Calculated properties

HSE06 on r2SCAN geometries predicts that a Zn atom (neighbours O at 2.05, 2.09, 2.09 and 2.21 Å; H at 1.89 Å; nearest metal Ga at 2.90 Å; 1.7 Å from the defect) at an O vacancy holding one H (charge 0; as H on metal; the missing O was bonded to 1 Ga and 2 Zn; nearest metals Zn at 1.7 Å, Ga at 1.8 Å, Zn at 2.1 Å, Zn at 3.1 Å and Zn at 3.2 Å) in amorphous In-Ga-Zn oxide (In:Ga:Zn = 1:1:4) (remark: not checked against measurements; a learned potential made the glass; it may ionize in a larger cell; the isotropic part lacks core polarization; this form is never the stable one in HSE06) has an isotropic ⁶⁷Zn hyperfine coupling of 27.1 MHz, a principal ⁶⁷Zn hyperfine value (smallest in size) of 21.8 MHz, a principal ⁶⁷Zn hyperfine value (middle in size) of 23.4 MHz and a principal ⁶⁷Zn hyperfine value (largest in size) of 36.0 MHz.
binary-encounter-Bethe (BEB) theory on Hartree-Fock orbitals with an ωB97M-V threshold gives gaseous GeH2(NHMe2) (name: (dimethylamine)dihydridogermanium) (remark: this method missed its lab check) a peak total electron-impact ionization cross section of 12.8 Å².
ωB97M-V without VV10//ωB97X-D3(BJ) predicts that gaseous Co(OAc)3 (name: tris(acetato)cobalt) has a dipole moment of 0.15 D.
DFT-HSE06 gives a near-interface Si vacancy at nitrided SiO₂ on the polar faces of 4H-SiC (0.6 Å into the 4H-SiC from interface 1, the Si face, (0001), of 4H-SiC against nitrided SiO2, at a site bonded to 3 C + 1 N) (remark: one site in one model; the defect moves or rebonds away from this site; a broken-symmetry spin state; this method missed its lab check) an effective correlation energy U (charge 0) of 0.45 eV and an effective correlation energy U (charge -1) of -0.23 eV.
DFT-r2SCAN predicts that an In atom (bonded to 5 O; to 6 O without the defect; 2.23 Å from the defect) at an O vacancy (charge +2; the missing O was bonded to 3 In; nearest metals In at 1.9 Å, In at 2.2 Å, In at 2.5 Å, In at 3.0 Å and In at 3.2 Å) in a-In-Zn-O (cation ratio In:Zn = 2:1) (remark: such values missed their lab check, which had only other elements; a learned potential made the glass) has a quadrupole coupling C_Q of ¹¹⁵In of 273 MHz and a field-gradient asymmetry η of 0.78.
B3LYP-D4/C-PCM gives the first transition state in the aqueous cleavage of the Si-O bond of SiH(CH3)2-OSiH3 (a cluster model of a silylated oxide or low-k film) by acid hydrolysis with H3O⁺ (3 further explicit waters, etchant at 1 mol/L, associative path; at this point: Si-O forms and 2 H transfers) a Si-O distance (bond to the leaving group) of 1.860 Å, a magnitude of the imaginary frequency of 300 cm-1, a Si-O distance (forming bond) of 2.219 Å and an angle between the forming bond and the bond to the leaving group of 167 degrees.
PBEsol on r2SCAN+rVV10 geometries predicts that (001)-oriented polar orthorhombic Hf₀.₅Zr₀.₅O₂ (space group Pca2_1) between short-circuited titanium-terminated TiN(111) electrodes (8 cation planes thick, ordered alloy, rock-salt TiN strained to fit the film, abrupt single-domain model, polarization counted from cubic fluorite, with 1/2 F added for each outermost cation at its top interface, at the bottom electrode) (remark: the same calculation in r2SCAN+rVV10 missed its lab check; sensitive to spin; includes any change in the interface's bonding) has a change in the electron barrier on polarization switching (pointing away from the electrode minus toward it) of 0.44 eV.
HISS predicts that a Pb substitutional on Zn in cubic zinc(II) sulfide (total magnetic moment 0 μB for q = +2 and 1 μB for q = +1) (remark: such values missed their lab check) has a vertical emission energy if radiative (electron capture at charge +2) of 2.26 eV, a vertical photoionization energy (electron release from charge +1) of 3.57 eV, a vertical emission energy if radiative (hole capture at charge +1) of 0.35 eV and a vertical photoionization energy (hole release from charge +2) of 1.66 eV.
HSE06 on r2SCAN geometries predicts that an In atom (neighbours O at 2.08, 2.10, 2.12 and 2.14 Å; nearest metal Ga at 2.99 Å; 1.84 Å from the defect) at an O vacancy with one H 3.4 Å away (charge 0; as H on metal; the missing O was bonded to 3 In and 1 Zn; the metals nearest to the vacant site are Ga at 1.7 Å, In at 1.8 Å, In at 2.3 Å, Zn at 2.9 Å and In at 3.6 Å) in amorphous In-Ga-Zn oxide (In:Ga:Zn = 2:1:1) (remark: a learned potential made the glass; this form is never the stable one in HSE06) has a net s spin on the atom (in its PAW sphere) of 0.021 electrons, a net p spin on the atom (in its PAW sphere) of 0.020 electrons and a net d spin on the atom (in its PAW sphere) of 0.011 electrons.
ωB97X-D3(BJ) predicts that the transition state for the gas-phase ligand-exchange reaction IrCl₃ + SiH(CH₃)₃ → IrHCl₂ + SiCl(CH₃)₃ (triplet-state reaction, step 2 out of 2) has a Si-Cl distance (bond that the reaction forms) of 2.48 Å and a Si-Cl Mayer bond order (bond that the reaction forms) of 0.54.
one-shot HSE06 on r2SCAN+rVV10 orbitals and geometries predicts that a free-standing (0001) film of 6 cation layers cut from hexagonal (P-3m1) La2O3 (indexed on a 3.9 × 3.9 × 6.1 Å cell, 2×2 cell, bare, doped with 1 Al for La per 53 Å² cell, dopants in the outermost cation layer) (remark: the same calculation in r2SCAN+rVV10 missed its lab check; includes a lasting rearrangement of the host) has a segregation energy from the film's middle (negative if favorable) of -0.618 eV per Al.
DFT-r2SCAN predicts that a Zn atom (bonded to 5 O; 3.30 Å from the defect) at an O vacancy (charge 0; the missing O was bonded to 2 Ga and 1 Zn; nearest metals Zn at 1.5 Å, Ga at 1.8 Å, Ga at 2.1 Å, Zn at 3.1 Å and Zn at 3.3 Å) in a-In–Ga–Zn–O with cation ratio In:Ga:Zn = 1:1:2 (remark: not checked against measurements; a learned potential made the glass; includes a lasting rearrangement of the glass; with the core hole its sign may differ) has an initial-state Zn 1s binding-energy shift (relative to its element's mean in the defect-free film) of -0.33 eV and an initial-state Zn 1s binding-energy shift (relative to the same atom without the defect) of 0.01 eV.